DFT results

crystal; symmetry; case; theory; WF [eV]
Mn7 N2 Zn1(1 0 1) surface; P4/mmm, tetragonal; top layer Mn (out of Mn2N), then 2 Mn; r²SCAN; 4.25